Q: What does r2SCAN+rVV10 give for the band of the symmetric N-H stretch of weakly hydrogen-bonded NH2 bonded to Si (3 modes per cell) at the reacting site before the step N-H* + Hf(OMe)4 → N-Hf(OMe)3* + MeOH on (0001)-oriented β-Si$_{3}$N$_{4}$ with 6.0 NH$_{2}$ and 6.0 NH surface species per nm² (cell covering 1.5 square nanometres) (remark: such values missed their lab check in r2SCAN+rVV10; rough for a hydrogen-bonded group)?
A: The Morse estimate of the anharmonic vibrational wave number is 3340 cm^-1.

Task: estimate the r2SCAN+rVV10 result for the band of the O-H stretch of weakly hydrogen-bonded OH bonded to Si (the lower in wavenumber of 2 such; one mode per cell) at the reacting site after the step O-H* + HfCl4 → O-HfCl3* + HCl on hydroxylated α-cristobalite SiO$_{2}$(101) (single silanols, 4.9 OH/nm²) (cell covering 1.6 square nanometres) (remark: such values missed their lab check in r2SCAN+rVV10; the product may have lower forms; rough for a hydrogen-bonded group).
Answer: Morse estimate of the anharmonic vibrational wave number 3417 cm^-1